Simulation summary

BaGa in R-3m, +3% uniaxial strain along [11-20]
functional: DFT (PBEsol)
volume per atom: 38.1 Å³/atom